Calculated properties

Pt in Fm-3m, +4.5% uniaxial strain along [110], other dimensions held by PBEsol → average DOS within approximately ±0.2 eV of the Fermi level 1.806 states/eV per atom, mean Fermi speed 4.190 10⁵ m/s, Drude plasma energy ħω_p averaged over directions 8.556 eV, ρ$_{0λ}$ averaged over transport directions 3.705 10⁻¹⁶ Ω m², energy difference ΔE with respect to the unstrained lattice 29.60 meV per atom, uniaxial stress (tension positive) 12.69 GPa [expt.: unstrained Pt (Fm-3m): plasma energy 6.6 eV (300 K, infrared Drude fit)]
LiBaF3 in Pm-3m by PBEsol (remark: without LO-TO splitting) → highest Γ-point phonon frequency 397 cm^-1
zinc-blende CdTe in F-43m, +1% biaxial strain in the (001) plane by HSE06@PBE → computed bandgap energy 1.35 eV [expt.: unstrained CdTe (F-43m): band gap 1.47 eV (direct)]
HfTaNb$_2$N$_4$ in P$\bar{6}$m2, #187 by PET-MAD-S 1.6 (machine-learned potential) → volume per atom 10.8 Å3/atom
MgZn in Pmma by MACE-MPA-0 (machine-learned potential) (remark: doubtful: the cell and its end members may not have kept one structure) → enthalpy of mixing ΔH$_{mix}$ with respect to pure P63/mmc zinc and P63/mmc magnesium -79.87 meV per atom
MgZnO2 in P-6m2, +2% uniaxial strain along [1-100], other dimensions held by PBEsol (remark: without LO-TO splitting) → highest Γ-point phonon frequency 483 cm^-1
LiAg$_2$Ge in Fm$\bar{3}$m, #225 by PBEsol → average DOS within approximately ±0.2 eV of the Fermi level 0.243 states/eV per atom, mean Fermi speed 10.38 10⁵ m/s, G$_H$ 27.15 GPa, modulus of elasticity (Hill average) 73.25 GPa, single-crystal elastic constant C11 92.19 GPa, single-crystal elastic constant C12 74.99 GPa
Os in P63/mmc, +0.8% biaxial strain in the (0001) plane by r2SCAN → average DOS within approximately ±0.2 eV of the Fermi level 0.580 states/eV per atom, mean Fermi speed 8.086 10⁵ m/s, energy difference ΔE with respect to the unstrained lattice 4.954 meV per atom, mean in-plane stress (negative in compression) 6.880 GPa